DFT results

DD-r²SCAN run on monoclinic hafnium dioxide, tin substituting for hafnium next to an oxygen vacancy, O site in a shell of 3 Hf, mean radius 2.08 Å, charge states +2 and +1 with net moments of 0 μB and 1 μB respectively, the +1 state being metastable (remark: one charge is never the lowest (negative U)) finished: generalised configuration coordinate offset ΔQ between the +2 and +1 charge states = 4.01 amu^½ Å, peak atomic displacement for the +2/+1 charge-state pair = 0.45 Å